Calculated properties

compound  space group  system  method  remark  result
diamond-cubic Ge  Fd-3m  Cu on Ge's site, net spin 1 μB at charge -2 and 0 μB at charge -3  HSE06  such values missed their lab check  relaxation energy (charge -2, from the geometry of charge -3) 0.08 eV; Huang Rhys factor (charge -2, from the geometry of charge -3) 6.6; effective phonon energy (charge -2, along the -2/-3 configuration coordinate) 11 meV; relaxation energy (charge -3, from the geometry of charge -2) 0.09 eV; Huang Rhys factor (charge -3, from the geometry of charge -2) 7.7; effective phonon energy (charge -3, along the -2/-3 configuration coordinate) 12 meV
(-111)-oriented monoclinic ZrO₂ after surface hydroxylation (4.5 × 10¹⁴ OH/cm² in bridging sites)  -  C atom (in C2H7NOZr; bonded to 3 H and N; one of 2 alike) of the adsorbed product of the step (O)2Zr(NMe2)2* + H2O → (O)2Zr(NMe2)(OH)* + HNMe2 (earlier: Zr(NMe2)4 binds at O-H and loses NMe2 as HNMe2, then the grafted group loses NMe2 as HNMe2 to another O-H), 0.75 nm⁻² coverage  r²SCAN+rVV10  the product may have lower forms  shortest bond length C-H 1.09 Å; longest bond length C-H 1.10 Å; bond length C-N 1.47 Å; height above the adsorbate-free surface's top heavy atom 1.8 Å
Pt(111) with 3.7 F per nm² on its terrace  -  etch step *PtF3 + *F → PtF4(g) (the Pt is an adatom, and takes F from the terrace), 1.07 nm² cell  transition-state theory on RPBE//r²SCAN+rVV10  not checked against measurements; its electronic state is in doubt; the products lie above the transition state  log10 of the rate constant of crossing the barrier in s⁻¹ (25 °C) 2.5; log10 of the rate constant of crossing the barrier in s⁻¹ (250 °C) 7.0; log10 of the rate constant of crossing the barrier in s⁻¹ (600 °C) 9.4
amorphous Si₃N₄ with surface densities of 4.3 NH₂ and 4.3 NH per nm²  -  MoCl5 adsorbed on a full inhibitor layer of trichloro(propyl)silane (bound by Si(nPr)Cl3 + H* → SiC3H7Cl2* + HCl; 2.6 per nm²), less one molecule per cell,, at a gas pressure of 10 Pa, in a 1.16 nm² simulation cell  transition-state theory on rev-vdW-DF2//r²SCAN+rVV10  not checked against measurements; one patch of a glass that a learned potential made; the slab has a lower form; with estimated vibrations  log10 of the equilibrium fractional coverage by the intact molecule, ignoring reactions (400 °C) -11.3
one N atom replacing one O atom in amorphous In-Ga-Zn oxide (In:Ga:Zn atomic ratio 1:3:2)  -  -  HSE06  a learned potential made the glass; not checked against measurements, and a related check on crystals missed  standard deviation over sites of the reaction energy of filling the O vacancy (from ½N2, charge 0 when empty and -1 when filled, Fermi level at the conduction band minimum) 0.58 eV; standard deviation over sites of the reaction energy of filling the O vacancy (from ½N2, charge +2 when empty and -1 when filled, Fermi level at the conduction band minimum) 0.60 eV
low-density a-InGaZnO₄ model with ρ = 5.24 g·cm⁻³  -  O atom (bonded to 1 In, 1 Ga and 1 Zn; 2.85 Å from the defect) at an O vacancy holding one H (charge +1; as H on metal; the missing O was bonded to 1 In, 1 Ga and 1 Zn; nearest metals Ga at 1.6 Å, Zn at 2.1 Å, In at 2.5 Å, Zn at 3.0 Å and In at 3.6 Å)  r2SCAN  not checked against measurements; a learned potential made the glass; without the cell's charged background, about 0.2 eV higher per unit of positive charge; with the core hole its sign may differ  initial-state O 1s binding-energy shift (relative to its element's mean in the defect-free film) 0.03 eV; initial-state O 1s binding-energy shift (relative to the same atom without the defect) 0.20 eV
amorphous SiO₂ with a free OH surface concentration of 1.4 × 10¹⁴ cm⁻²  -  one impact of a neutral 25 eV Ar atom, incident along the normal, on a line that passes 0.34 Å from O 0.6 Å below the top and 1.46 Å from Si 1.2 Å below the top, slab at 0 K  r²SCAN molecular dynamics  not checked against measurements; the total energy wasn't well conserved; one trajectory, not a mean; a learned potential made the glass  kinetic energy of the reflected Ar 0.64 eV; share of its energy that the reflected Ar keeps 2.6 %
4H-silicon carbide  P6₃mc, no. 186  O-vacancy pair (O_{C}–V_{C}), 4H polytype, charge -1, spin 1/2, on the hexagonal site of C and the quasi-cubic site of C, about Cs symmetry, nucleus: Si with 4 C at 1.88 to 1.92 Å, 4.15 Å from the atom with the most spin  r²SCAN on HSE06 geometries  the isotropic part lacks core polarization  isotropic ²⁹Si hyperfine coupling a -29.0 MHz; axial ²⁹Si hyperfine coupling b (A∥ = a + 2b) -0.14 MHz
fluorinated (-111) facet of m-HfO₂ carrying 18.3 F per square nanometre  -  reaction Hf(C2H5)3* + F* → Hf vacancy + HfF(C2H5)3(g) at a top Hf atom (originally bonded to already come out onto the surface, 6.3 Å from its site, and has 6 F), reconstructed surface, 1.31 nm² cell  r²SCAN+rVV10  not checked against measurements; the surface has many rebuilt forms, and lower ones may exist; the surface is metastable, as it has a lower form  desorption energy of the etch product 2.79 eV
reaction Ru(CH2CHCHCH2)(PhEt)* + O* → Ru(CH2CHCHCH2)* + cyclo[C(CH2CH3)CH(O)CHCHCHCH]* on Ru(10-11)  -  PhEt: ethylbenzene  harmonic transition-state theory on optB88-vdW//rev-vdW-DF2  the same calculation in rev-vdW-DF2 missed its lab check on barriers; a lower path, on which other bonds change too, may exist; further bonds break past the saddle  log10 of the forward rate constant in s⁻¹ (200 °C, per site at unit coverages) -22.0; log10 of the forward rate constant in s⁻¹ (300 °C, per site at unit coverages) -15.6; log10 of the forward rate constant in s⁻¹ (400 °C, per site at unit coverages) -11.1; log10 of the backward rate constant in s⁻¹ (300 °C, per site at unit coverages) -7.6
glassy GeS₂  -  one He atom, at the bottleneck in one periodic cell, closest contact 2.63 Å between He of the gas and S of the glass, opening centred 2.38 Å from the nearest atom of the undisturbed structure  rev-vdW-DF2 on r²SCAN+rVV10 geometries  not checked against measurements; a learned potential made the glass; a lower path may be missing  barrier to permeation (highest point of the easiest path through the glass, relative to the free gas) 0.20 eV; barrier to diffusion (highest point of the easiest path through the glass, relative to the lowest site) 0.23 eV
body-centred cubic W(110) / Cl / body-centred cubic W(110) stack with Cl at 3.5 × 10¹⁴ cm⁻²  -  bottom-to-top order, close-packed directions parallel  LAK + Landauer transport  the same calculation in r2SCAN missed its lab check on sharp joins of pure metals; an idealized interface; a lower structure may exist  specific resistance 0.987 fΩ m²; mean electron reflection probability 40.7 %; Landauer conductance per area 0.4128 ×10¹⁵ S/m²
amorphous HfO2 with 6.7 OH per nm²  -  1-hexene adsorbed, 1.19 nm² cell  r²SCAN+rVV10  one patch of a glass that a learned potential made  shortest distance from the molecule's H to the surface's Hf 3.04 Å; net Bader charge of the adsorbed molecule 0.01 e
the gas-phase dissociation MoCp(CO)(NO)⁺ → Mo(CO)(NO)⁺ + Cp  -  -  ωB97M-V//ωB97X-D3(BJ)  not checked against measurements; the double hybrid and the other functionals disagree; spin-contaminated  dissociation energy at 0 K 4.55 eV
aqueous cleavage of the Hf-O bond of Hf(OH)3-OTi(OH)3 (a cluster model of doped or mixed HfO2) by HF  -  3 extra explicit H2O, [etchant] = 1 M, incoming ligand coordinates to the metal first  LC-ωPBE-D3(BJ)/SMD//B3LYP-D4  this method missed its lab check; includes the metal's uptake of water; the metal may hold too few waters; forms with a further bridge, which can be much lower, were left out  Gibbs energy of the product complex relative to the separated reactants (25 °C) -68.7 kJ/mol
bare (0001) face of alpha-phase Al₂O₃  -  ligand transfer O* + SiF4 → O-SiF3* + F*, which hands F to a top Al atom (originally bonded to 3 O), simulation cell with a 1.37 nm² cross-section parallel to the surface  r²SCAN+rVV10  the saddle may be that of another motion  F-Al distance at the transition state (a bond that the reaction forms) 1.66 Å; Si-O distance at the transition state (a bond that the reaction forms) 2.94 Å; Si-F distance at the transition state (a bond that the reaction breaks) 3.01 Å; lower bound on the transition state's imaginary frequency 134 cm-1
one Ta atom on free-standing monolayer 1T-SnS2 with one S vacancy in the upper face  -  -  RPBE on r²SCAN+rVV10 geometries  not checked against measurements; may not be converged; a trap on the path costs more to leave  barrier to pass through the sheet from where it lands (from above) 0.09 eV; barrier to pass through the sheet from where it lands (from below) 2.70 eV
amorphous In2O3  -  O atom (bonded to 4 In; 2.77 Å from the defect) at an O vacancy (charge +2; the missing O was bonded to 3 In; nearest metals In at 2.5 Å, In at 2.7 Å, In at 2.8 Å, In at 2.9 Å and In at 3.6 Å)  HSE06 on r²SCAN geometries  such values missed their lab check; a learned potential made the glass  quadrupole coupling C_Q of ¹⁷O 2.59 MHz
tetragonal (P42/nmc) Hf0.5Zr0.5O2 with Ce on 12.5% of the cation sites  -  clamped to the polar phase's (111) plane at +2% biaxial strain, in its own lowest orientation, one quasi-random Hf14Zr14Ce4O64 cell  r2SCAN  not checked against measurements; the tetragonal cell is distorted, and is tetragonal only on average  mean optical permittivity 5.14
bare TiN(100) vs. amorphous HfO₂ (6.7 OH nm⁻²)  -  initial uptake of tetrakis(dimethylamido)hafnium after the inhibitor butanal (100 Pa; a layer with a one-molecule gap in each cell wherever it stays), precursor pressure at the surface 10 Pa  transition-state theory on rev-vdW-DF2//r²SCAN+rVV10 (no better than guessing on published processes)  this method missed its lab check on sticking probabilities; first steps on ideal surfaces, not a film's selectivity; one patch of a glass that a learned potential made; the limits are for a further step that takes 1 s or no time; this approach missed its lab check on selectivity; uptake on HfO2 is rough; uptake on TiN(100) is rough  lower limit of log10 of the uptake rate on TiN(100) over that on HfO2 (150 °C) -34.7; lower limit of log10 of the uptake rate on TiN(100) over that on HfO2 (250 °C) -30.3; lower limit of log10 of the uptake rate on TiN(100) over that on HfO2 (350 °C) -27.2; upper limit of log10 of the uptake rate on TiN(100) over that on HfO2 (150 °C) -27.1; upper limit of log10 of the uptake rate on TiN(100) over that on HfO2 (250 °C) -24.1; upper limit of log10 of the uptake rate on TiN(100) over that on HfO2 (350 °C) -21.9
CCHCHCHCC(ads) on TiSi(210) (Si-term., b < c < a)  -  -  r²SCAN+rVV10//rev-vdW-DF2  the same calculation in rev-vdW-DF2 missed its lab check  formation energy (against CH4(g) and H2(g)) 8.40 eV
*RhCl(CO)₂ → *Rh(CO)₂ + *Cl on CH₃*-precovered Rh(111), 6.0 CH₃* nm⁻²  -  1.01 nm² of surface per periodic cell  optB88-vdW//rev-vdW-DF2  the same calculation in rev-vdW-DF2 missed its lab check on clean surfaces' barriers; the layer rearranges into a higher form than its reference, and a lower one may exist; the search may have missed a lower arrangement of the layer  activation barrier from the adsorbed reactant 0.37 eV; energy of the transition state relative to the gas-phase reactant -2.76 eV; energy of the transition state less that on the clean surface, both relative to the gas 0.54 eV
rutile titanium dioxide  -  substitutional Cl impurity at the O site, dopant-favourable growth limit, (Δμ_Cl, Δμ_O) = (-1.72, -3.71) eV with respect to the elements  r²SCAN with HSE06 band edges  not converged with the cell's size; not checked against measurements  formation energy with Fermi level at valence band top (charge +1) -1.18 eV; formation energy with Fermi level in mid gap 0.51 eV
isolated Tc⁰–Bi⁰ atom pair  -  lowest-energy spin-unrestricted solution found  scalar-relativistic LDA  unlike r2SCAN's  net number of unpaired spins (2.4 Å apart) 2